Calculations on the reaction Si-N + NH3 → Si-NH2 + H-N of one molecule with one Si-N bond in amorphous SiCN:H with a hydrogen content of 39 at.% (simulation cell Si36N22C28H54) (at one 1.72 Å bond picked as typical, with the attacked Si bonded to 3 N and 1 C, and the leaving N to 1 H and 2 Si at angles of 118° and 128° to the bond, at the transition state) with r²SCAN+rVV10 (remark: the glass is a bond-switching model; other bonds change too; the highest of 2 saddles) yield a separation between the Si under attack and the departing N of 1.84 Å, an internuclear distance r between the attacked silicon and the nitrogen of the attacking molecule of 2.69 Å, an internuclear distance r from the transferred H to the N of the attacking molecule of 1.96 Å and a distance between the leaving-group nitrogen and the transferring hydrogen of 1.04 Å.